Calculated properties

- face-centered cubic Au, Ge–vacancy pair, lowest-energy state along the hop path: r2SCAN meta-GGA (remark: a rival form or path lies close; the same calculation in PBEsol missed its lab check) lowest principal elastic dipole moment (positive sign: defect expands the lattice) -7.3 eV, median of the three elastic dipole tensor eigenvalues (positive when the crystal tends to expand) -7.2 eV, P$_{1}$ (elastic dipole principal values ordered P$_{1}$ ≥ P$_{2}$ ≥ P$_{3}$, positive for dilatation of the crystal) -6.5 eV